Computed values

Ti<sub>4</sub>Nb<sub>3</sub> (R-3m, no. 166)
functional: HSE06 hybrid DFT
minimum optical phonon frequency ω<sub>min</sub> at the Γ point (imaginary modes negative): -80.75 cm^-1

PdTaNbS<sub>4</sub>Se<sub>2</sub> (Cm, no. 8)
functional: SCAN+rVV10
V/N: 20.3 A^3/atom